Computed values

Calculations on MgZrFe₄ (F-43m, cubic) with DFT (r2SCAN) yield a magnetic moment of 1.3 μB per atom.

With DFT (r2SCAN), we obtain for Ba3RhNb4O15 (P4/mbm) a density of 5.95 g/cm³, an energy above competing phases of 39 meV/atom, a cohesive energy of 6.30 eV/atom and a states at Fermi level of 0.03 per eV per atom.

Calculations on Sr₄ScO₅ (P-3m1, trigonal) with DFT (r2SCAN) (remark: the magnetic order is undecided) yield a largest atomic moment of 0.16 μB, a magnetisation of 0.00 T, a size of the spin polarisation at Fermi level of 0.00 % and a lead of parallel spins over the best other order of -2 meV per magnetic atom.

Calculations on La₂Dy₂Mg₂InAl (P-4m2, tetragonal) with DFT (r2SCAN) yield a formation energy of -0.3 eV per atom.